First-principles data

PtTe (R-3m), sheet, 3 layers by rev-vdW-DF2 => work function Φ 4.78 eV
monoclinic CaAl2C2 (P2/m), (1 1 0) surface plane, 10.0 Å thick film by r²SCAN+D3(BJ) => work function Φ 3.34 eV